DFT results

Sc2SeP (No. 166) was studied in r2SCAN, where its phonon-limited resistivity at 300 K equals 17.9 μΩ cm. VSn (No. 198) was studied in PBEsol, where its phonon-limited resistivity at 300 K equals 43.9 μΩ cm. Within PBEsol, BaSr2Cu (P4mm) is found to have a phonon-limited resistivity at 300 K of 47.1 μΩ cm. Ti4AlSiN2 (No. 187) was studied in r2SCAN, where its phonon-limited resistivity at 300 K equals 25.7 μΩ cm.